Computed values

crystal & symmetry & case & method & substitutional energy [eV] \\
\hline
cubic BaZrO3 & Pm-3m & Sr substituting for Ba, 1 in 8 & PBEsol & 0.2 \\